First-principles data

MnF3 (C2/c) / r2SCAN+U / highest magnetic moment on any atom 3.30 Bohr magnetons / magnetization 0.92 T / energy advantage of parallel spin alignment over the best alternative arrangement 8 meV per magnetic atom; vs observed: ordered moment = 4 μB (monoclinic, for Mn, neutron diffraction)
monoclinic ordered In₀.₅Ga₀.₅VO₃ (C2/m, #12) / r2SCAN+U / highest magnetic moment on any atom 1.56 Bohr magnetons / magnetization 0.00 T / energy advantage of parallel spin alignment over the best alternative arrangement -27 meV per magnetic atom